LAK on r²SCAN geometries predicts that Si3Ge (P-4m2) with Bi on 4.17% of the Si sites (1.5×10²¹ cm⁻³) (ordered alloy, periodic array of neutral dopants, site beside 2 Si and 2 Ge, at the undoped r2SCAN lattice, site symmetry mm2, no spin-orbit coupling) (remark: not checked against measurements; another form is close in energy, and other methods may prefer it) has a band velocity renormalization v/v_undoped at the Fermi surface (corrected for Brillouin-zone folding) of 0.97, a retained spectral weight (unfolded band, Fermi surface) of 81 %, a Bi character of the band at the Fermi surface of 10 % and a site-projected band weight at the Fermi surface (replaced atom, before doping) of 3.0 %.
r²SCAN+rVV10 gives Hf0.5Zr0.5O2 (Pca2₁) doped with Ti at 6.25% of the cation sublattice ((001) film, +1% biaxial strain, Hf15Zr15Ti2O64 SQS cell, homogeneous polarization switching with polar and spacer layers interchanged) (remark: not checked against measurements) a polarisation switching barrier of 32.1 meV per formula unit, an end-point energy difference of the switching path (final minus initial) at fixed dopant arrangement of -0.1 meV per formula unit and a spontaneous polarization P_s (half the switched charge along c) of 48.1 μC/cm2.
HSE06 ΔSCF on r²SCAN+rVV10 geometries gives a surface O atom (bonded to H and Zn, and to Al of the adsorbate; donating an H bond to O; 1.3 Å below the adsorbate-free surface's top heavy atom) beside reacted AlMe3 (split into C2H6Al (on O) and CH3 (on Ga)) on amorphous InGaZnO4 surface at a coverage of 6.9 OH per nm² (surface concentration Γ = 0.86 nm⁻²) (remark: its lab check passed, but had no case like this; one small patch, and a learned potential made the glass; the surface is metastable, as it has a lower form; other products may be lower) an O 1s core-level binding energy (CLBE, from the surface's pre-adsorption vacuum level, aligned to one measured peak) of 535.81 eV and an oxygen 1s core-electron binding energy shift (ΔCEBE) from the same level in the substrate of 1.28 eV.
PBEsol gives Hf0.5Zr0.5O2 (Pca2₁) doped with Sn at 18.8% of the cation sublattice (no applied stress, one quasirandom Hf13Zr13Sn6O64 supercell, single-domain homogeneous reversal by way of the T phase (P4_2/nmc)) (remark: the same calculation in r2SCAN+rVV10 missed its lab check; real films switch at far lower fields) an intrinsic coercive field from max. dE/dP along the path, forward switching of 15.5 MV/cm and an intrinsic coercive field for backward switching, from the steepest slope of the energy path of 12.6 MV/cm.
scalar-relativistic r²SCAN predicts that a pair of neutral C and Te atoms in vacuum (state: lowest found, energy reference: free atoms) (remark: not checked against measurements) has an E_int at R = 0.45 Å of 908.3 eV, an E_int at R = 0.5 Å of 679.6 eV, an E_int at R = 0.6 Å of 388.8 eV, an E_int at R = 0.7 Å of 231.5 eV, an E_int at R = 0.8 Å of 144.2 eV and an E_int at R = 0.9 Å of 93.17 eV.
HSE06 gives tungsten on the aluminum site in wurtzite aluminium nitride (defect charge of +3) a smallest eigenvalue of the on-site force-constant matrix of W of 45.7 eV/Å², an intermediate principal value of the onsite force-constant tensor Φ_ii of the tungsten atom of 55.3 eV/Å² and a maximum principal value of the onsite force-constant tensor Φ_ii of the tungsten atom of 55.3 eV/Å².
r²SCAN+rVV10 predicts that a ferroelectric o-phase (Pca21) Hf0.5Zr0.5O2 (001) layer between two grounded W (110) contacts (6 cation planes thick, ordered alloy, bcc W strained to fit the film, abrupt single-domain model, polarization counted from cubic fluorite, planes counted from the interface that the polarization points away from) (remark: not checked against measurements) has an out-of-plane polar offset Δz(cation–anion) at cation plane 2 of 0.30 Å, an out-of-plane polar offset Δz(cation–anion) at cation plane 3 of 0.31 Å, an out-of-plane polar offset Δz(cation–anion) at cation plane 4 of 0.32 Å and an out-of-plane polar offset Δz(cation–anion) at cation plane 5 of 0.32 Å.
HSE06-D3(BJ)//r²SCAN+rVV10 gives the reaction O-H* + Mo(PhEt)2 → O-Mo(PhEt)(PhEt·H)* (Mo(PhEt)2 = bis(ethylbenzene)molybdenum) at a full inhibitor layer of acetylacetone (enol) (bound by Hacac + OH* → C5H7O2* + H2O; 3.6 per nm²), less one molecule per cell, on a-Al2O3 with a surface OH coverage of 7.2 per nm² (1.11 nm² surface unit cell) (remark: not checked against measurements; a lower path may exist; an unconfirmed saddle; one patch of a glass that a learned potential made; the slab has a lower form) a ΔE‡ relative to the separated reactants of 2.62 eV and a ΔE_TS, inhibited minus uninhibited surface, each at its best site of 2.26 eV.
rev-vdW-DF2 gives C2H6 adsorbate on Si-terminated RhSi(011) with the MnP structure (lattice axes b < a < c) a longest C–H bond in the adsorbed species of 1.11 Å and a r(C–C) within the adsorbate of 1.52 Å.
r2SCAN predicts that an extra H atom in amorphous Pd78Cu6Si16 (mean over cells, without zero-point energy) (remark: this method missed its lab check on diffusion barriers; a lowest site has an imaginary mode, so a lower one may exist; a learned potential made the glass) has a dissolution energy per atom from gaseous H2 at the most stable site of -0.20 eV.
rev-vdW-DF2 gives CCN_ads → C2_ads + N_ads on silicon-terminated TaSi2(10-12) a d_TS(C-N), breaking bond of 1.83 Å, a transition-state imaginary-mode wavenumber with immobile slab atoms, sign dropped of 465 cm⁻¹, a q_Bader(ads) at the TS of -3.44 e and a zero-point vibrational energy correction to the forward reaction barrier of -0.07 eV.
r²SCAN+rVV10//rev-vdW-DF2 predicts that Ir(acac)(CO)2 adsorbed on Si-terminated IrSi(011) (axes b < a < c) (acac: acetylacetonate) (remark: the same calculation in rev-vdW-DF2 missed its lab check) has an adsorption energy E_ads (negative = bound) of -3.34 eV and a formation energy relative to Ir(s), CH4(g), H2O(g) and H2(g) of 7.66 eV.
r2SCAN predicts that a Zn atom (bonded to 3 O; to 4 O without the defect; 3.99 Å from the defect) at an O vacancy (charge +2; the missing O was bonded to 4 Zn; nearest metals Zn at 1.9 Å, Zn at 2.0 Å, Zn at 2.1 Å, Zn at 2.5 Å and Zn at 2.9 Å) in amorphous InZnO_x (In/Zn = 1/5) (remark: not checked against measurements; a learned potential made the glass; without the cell's charged background, about 0.2 eV higher per unit of positive charge; with the core hole its sign may differ) has an initial-state Zn 1s core-level shift (CLS) from the mean Zn binding energy in the defect-free film of 1.02 eV and a Zn 1s binding energy shift without final-state effects, relative to the same atom in the absence of the defect of 0.80 eV.
r²SCAN+rVV10 predicts that a single Mo adatom on one layer of pseudomorphic Pd on Cu(100) (remark: not checked against measurements; the adatom is metastable, as it's lower once it enters or rearranges the surface; the adatom is partly embedded, or the surface buckles under it; probably depends on the cell's size; functionals disagree on its spin; the added element's arrangement is assumed) has an activation energy for adatom hopping along the easiest direction of 0.469 eV and an adatom–substrate atom exchange barrier of 0.500 eV.
r²SCAN+rVV10 predicts that SiMe3(NMe2) adsorbed on bare hexagonal La2O3(0001) (molecular adsorption, coverage 0.83 nm⁻²) has a net atoms-in-molecules (Bader) charge on the adsorbate of -0.02 e and a ΔE_vac on adsorption of -0.46 eV.
LAK + Landauer transport predicts that the hcp Ru(0001) / 3 atomic planes of Ta-terminated rock-salt TaN(111) / CsCl-type NiAl(110) junction (bottom/middle/top, surface cell ratio 21:16:11, ε_max = 2.9%, in-plane rotation of close-packed rows between adjacent crystals 11° (lower interface), 11° (upper interface)) (remark: the same calculation in r2SCAN missed its lab check on sharp joins of pure metals; an idealized interface) has a resistance–area product (RA) of 1.51 fΩ m², a mean reflection coefficient for electrons arriving from the bottom Ru layer of 74.5 %, a mean reflection probability, electrons incident from upper NiAl of 57.3 % and an area-normalised Landauer conductance, G/A of 0.4366 ×10¹⁵ S/m².